Calculated properties

At the PET-OMAD-S (machine-learned potential) level, Al₅PSb₄ [I4̄, no. 82] (ε_biax = +2.4% in the (001) plane) shows an energy relative to the unstrained cell of 7.571 meV/atom and a mean in-plane stress, positive in tension of 1.833 GPa. According to r2SCAN, PtRuTiHfSb₂ [Cc, no. 9] ([010] axis strained by +2.4%, remaining dimensions unchanged) has an energy relative to the unstrained cell of 8.517 meV/atom and a uniaxial stress, positive in tension of 5.508 GPa. At the r²SCAN+rVV10 level, Y2AlInO6 [Cm] (-3% biaxial strain in the (100) plane, other dimensions held) shows an energy relative to the unstrained cell of 31.18 meV/atom and a mean in-plane stress, positive in tension of -14.04 GPa. At the BLYP+D3(BJ) level, NbCsNa₂O₄ [I4̄2m, no. 121] (ε_biax = -1% in the (001) plane) shows an energy relative to the unstrained cell of 1.111 meV/atom and a mean in-plane stress, positive in tension of -1.018 GPa. According to PET-OMat-S (machine-learned potential), ZnMgS₂ [R3m, no. 160] (ε_biax = -1.5% in the (0001) plane) has an energy relative to the unstrained cell of 3.600 meV/atom and a mean in-plane stress, positive in tension of -1.829 GPa. At the PBEsol level, CdBeSe₂ [Cm, no. 8] (ε_biax = -2.25% in the (010) plane) shows an energy relative to the unstrained cell of 8.530 meV/atom and a mean in-plane stress, positive in tension of -2.792 GPa. At the r2SCAN level, HfO₂ [P4₂/nmc, no. 137] (ε_biax = +3% in the (110) plane) shows an energy relative to the unstrained cell of 23.88 meV/atom and a mean in-plane stress, positive in tension of 11.20 GPa. According to PET-OMat-S (machine-learned potential), V2Pd8NiRu [C2/m] (+0.8% uniaxial strain along [010]) has an energy relative to the unstrained cell of 0.472 meV/atom and a uniaxial stress, positive in tension of 1.319 GPa. According to SOGGA11, ZnGaInO₄ [R3m, no. 160] (ε_biax = +0.5% in the (101̄0) plane) has an energy relative to the unstrained cell of 0.161 meV/atom and a mean in-plane stress, positive in tension of 0.914 GPa. At the r2SCAN level, wolframite-type TaGaO₄ (+2.4% (001) biaxial strain, out-of-plane dimension fixed) shows an energy relative to the unstrained cell of 18.38 meV/atom and a mean in-plane stress, positive in tension of 10.91 GPa. At the r2SCAN level, SnC [P4₂/mnm, no. 136] ([001] axis strained by +1%, remaining dimensions unchanged) shows an energy relative to the unstrained cell of 1.488 meV/atom and a uniaxial stress, positive in tension of 2.803 GPa. At the SOGGA11 level, AlBN₂ [R3m, no. 160] (ε_biax = +2% in the (0001) plane) shows an energy relative to the unstrained cell of 11.17 meV/atom and a mean in-plane stress, positive in tension of 10.97 GPa.